Computed values

Formula & Space group & Case & Functional & Remark & Result \\
\hline
Li$_4$O$_7$P$_2$ & No. 2 & - & DFT (r2SCAN) & - & highest polar longitudinal frequency 1256 cm-1 \\
chalcopyrite CdSb$_2$Sn & - & mobile electrons & r2SCAN + spin-orbit coupling & The undoped crystal's own electrons and holes change the coefficient by 10 μV/K or more up to 10¹⁸ per cm³ at 300 K, up to 10¹⁹ at 600 K and up to 10¹⁹ at 900 K, and the second set's often at heavier doping and lower temperature too. Those values hang on the gap, and on giving electrons and holes the same relaxation time. r2SCAN usually makes a gap too narrow & highest power factor over relaxation time (with a coefficient of at least 100 microvolt per K, 300 K) 9.1 ×10¹⁰ W/(m K² s) \\